formula; symmetry; case; method; result; experiment
SrTaNb2O6; Amm2, orthorhombic; uniaxial [001] strain of +0.8%; LDA; cell volume per atom 12.3 Å^3/atom; -
cubic gallium phosphide; -; -; revPBE; hole eff. mass (directional harmonic avg.) 0.198 m_0; hole mass = 0.5 m_e (mean value)
ordered Hg0.5Zn0.5S0.75Se0.25; P3m1, trigonal; -; SevenNet-0 (machine-learned potential); bulk modulus B 53 GPa; -
ordered Zn0.5Hg0.5Cl2; P-4m2, tetragonal; -; PET-OMat-S+D3(BJ) (machine-learned potential); frequency of the lowest Γ-point optical mode (negative values denote imaginary frequencies) -42.05 cm⁻¹; -